Calculated properties

crystal & space group & case & functional & remark & top zone-centre optical mode [cm⁻¹] \\
\hline
trigonal GeBi$_4$Te$_7$ & #164 & -1% biaxial strain in the (0001) plane & r²SCAN+rVV10 & without LO-TO splitting & 156 \\